Simulation summary

* HfTiSbP [P-6m2], P3m1 order with 5% unlike pairs: DFT (PBE) theoretical density 8.092 g/cm^3, ⟨d_NN⟩ 2.605 angstrom, lattice parameter a 3.730 angstrom, unit cell dimension c 25.82 angstrom
* Pt₄SSe₄Te₃ [P3m1, No. 156], -1.5% biaxial strain in the (0001) plane: PBE+D3(BJ) strain energy 5.355 meV per atom, mean biaxial stress (tension positive) -2.783 GPa